DFT results

We ran PBE on yttrium incorporated on the zirconium sublattice in ordered Zr$_{0.5}$Ti$_{0.5}$C [R-3m, No. 166] (1/7 substitution) and found that its density of states within about 0.4 eV of the Fermi energy is 0.186 states/eV per atom. We ran PBEsol on IrAg [P-6m2, No. 187] and found that its density of states within about 0.4 eV of the Fermi energy is 1.048 states/eV per atom. We ran r²SCAN on silicon incorporated on the arsenic sublattice in LaRhAs [I4$_1$md, No. 109] (25% Si substitution) and found that its density of states within about 0.4 eV of the Fermi energy is 0.527 states/eV per atom. We ran PBE on Pd$_3$PtGe$_2$Si$_2$ [Pm, No. 6] and found that its density of states within about 0.4 eV of the Fermi energy is 0.280 states/eV per atom and its alloy formation enthalpy from the Pmn21 parent compounds Pd$_2$GeSi and Pt$_2$GeSi is -3.668 meV per atom. We ran PBE on boron incorporated on the nitrogen sublattice (next to 2 Nb and 4 Ti) in Ti$_2$Nb$_2$CN$_3$ [I4/mmm, No. 139] (1/12 substitution) and found that its density of states within about 0.4 eV of the Fermi energy is 0.396 states/eV per atom. We ran PBE on zinc incorporated on the silicon sublattice (next to 1 Ge, 4 Mo, 4 Si and 1 Ta) in TaMoGeSi$_3$ [P4mm, No. 99] (16.7% Zn substitution) and found that its density of states within about 0.4 eV of the Fermi energy is 0.386 states/eV per atom. We ran PBEsol on oxygen incorporated on the carbon sublattice (site 1 of 2) in Ta$_6$C$_2$N [P312, No. 149] (1/6 substitution) and found that its density of states within about 0.4 eV of the Fermi energy is 0.327 states/eV per atom. We ran PBEsol on the neutral titanium self-interstitial in Ti$_2$CSn MAX phase (32-atom host supercell) and found that its density of states within about 0.4 eV of the Fermi energy is 0.536 states/eV per atom. We ran PBE on carbon incorporated on the boron sublattice in ScRh$_3$B [Pm-3m, No. 221] (25% C substitution) and found that its density of states within about 0.4 eV of the Fermi energy is 0.477 states/eV per atom. When arsenic incorporated on the silicon sublattice (site 2 of 5) in CSi$_5$ [P3m1, No. 156] (1/20 substitution) is calculated with GFN1-xTB (tight binding), the density of states within about 0.4 eV of the Fermi energy is 0.182 states/eV per atom. When aluminum incorporated on the silicon sublattice in ordered PdNiSi$_{0.5}$Ge$_{1.5}$ [Pm, No. 6] (1/4 substitution) is calculated with optB88-vdW, the density of states within about 0.4 eV of the Fermi energy is 0.327 states/eV per atom. When platinum incorporated on the gold sublattice in AuAg$_3$ [P-6m2, No. 187] (25% Pt substitution) is calculated with PBEsol (remark: doubtful), the density of states within about 0.4 eV of the Fermi energy is 0.309 states/eV per atom. When LuAlB4 [Cmmm] is calculated with LDA (remark: doubtful), the density of states within about 0.4 eV of the Fermi energy is 0.121 states/eV per atom. We ran WC on SrPtSi [P2$_1$3, No. 198] and found that its density of states within about 0.4 eV of the Fermi energy is 0.255 states/eV per atom. We ran r²SCAN on a neutral vacancy on the aluminum sublattice (next to 6 Al and 6 Cu) in eta2-AlCu (30-atom host supercell) and found that its density of states within about 0.4 eV of the Fermi energy is 0.226 states/eV per atom. When KAu$_4$SnGe [Ima2, No. 46] is calculated with r²SCAN, the density of states within about 0.4 eV of the Fermi energy is 0.314 states/eV per atom.